First-principles data

formula	symmetry	functional	remark	ΔHf [eV per atom]
Ga3Ge2	P4/mbm, no. 127	PBEsol	-	0.15
Cd2Co9Gd	R-3m, no. 166	PBE+U	-	0.04
Ga3Al2As4Sb	R3m	LDA	-	-0.31
AsCl2KSr2	P-6m2, no. 187	revPBE	-	-1.82
PdSi3Ti2V2	Pm, no. 6	r2SCAN	doubtful: it includes the strain energy of another functional's geometry	-0.47
ordered In0.5Al0.5BN2	P-6m2, no. 187	rev-vdW-DF2	-	0.46
SbScSe2Te	R3m, no. 160	revPBE	doubtful: it includes the strain energy of another functional's geometry	-0.84
Zr2CoGa8	P4/mmm	PBE	-	-0.44
NbO4Y	P4/nbm, no. 125	SevenNet-0 (machine-learned potential)	-	-3.11
Ge2PbSi7	R3m, no. 160	PET-OMat-S (machine-learned potential)	-	0.16
AsS3Tl3	R3m, no. 160	rSCAN	doubtful: it includes the strain energy of another functional's geometry	-0.39
GePb3Sn	Cm, no. 8	PBEsol	-	0.27